Simulation summary

monoclinic C2H8Cl6CuNZr [P21/c] was studied in r2SCAN+rVV10, where its calculated E_gap equals 2.41 eV.
WO3 [P21/c] was studied in HSE06, where its calculated E_gap equals 3.11 eV. When WO3 (phase not stated) is measured, the band gap is 2.7 eV (indirect, approximate).
orthorhombic Al2La3Ca [Pmc21] was studied in r2SCAN, where its calculated E_gap equals 0.00 eV.
Within HSE06, CoAl2F9 [C2/m] is found to have a calculated E_gap of 3.96 eV.